Computed values

Li<sub>2</sub>BiNbO<sub>6</sub> [R-3] / SevenNet-l3i5 (machine-learned potential) / bulk modulus K 121 GPa
Pd [Fm-3m] / revPBE / bulk modulus K 154 GPa; vs experiment: bulk modulus = 180.8 GPa (298 K, isothermal)
GaBSb<sub>2</sub> [P-4m2] / PET-OMAD-S (machine-learned potential) / bulk modulus K 69 GPa
TiTaGe<sub>2</sub> [R-3m] / MACE-MPA-0 (machine-learned potential) / bulk modulus K 143 GPa
Ce3InO [Pm-3m] / PBEsol / bulk modulus K 83 GPa
ordered TaAs<sub>0.5</sub>P<sub>0.5</sub> [Imm2] / PBE / bulk modulus K 189 GPa
HfZrTiN3 [P3m1] / PET-OMat-S (machine-learned potential) / bulk modulus K 243 GPa
Mg<sub>3</sub>SnO [Pm-3m] / PBE / bulk modulus K 70 GPa
Hg6S5Te [P3m1] / Stillinger-Weber (force field) / bulk modulus K 63 GPa
SnGeSi6 [R3m] / r2SCAN / bulk modulus K 84 GPa
Ca<sub>2</sub>OsH<sub>6</sub> [Fm-3m] / MACE-MPA-0 (machine-learned potential) / bulk modulus K 61 GPa
In<sub>3</sub>GaAl<sub>2</sub>N<sub>6</sub> [Cm] / MACE-MPA-0 (machine-learned potential) / bulk modulus K 134 GPa
ordered Zr<sub>0.5</sub>Ti<sub>0.5</sub>N [P4/mmm] / PBE / bulk modulus K 258 GPa
Ba<sub>2</sub>Zr<sub>2</sub>N<sub>3</sub>F<sub>3</sub> [P4mm] / PET-MAD-S 1.6 (machine-learned potential) / bulk modulus K 86 GPa
L10 TiGa / r2SCAN / bulk modulus K 128 GPa
Cr<sub>6</sub>AlSiC<sub>4</sub> [P-6m2] / PET-OMat-S (machine-learned potential) / bulk modulus K 200 GPa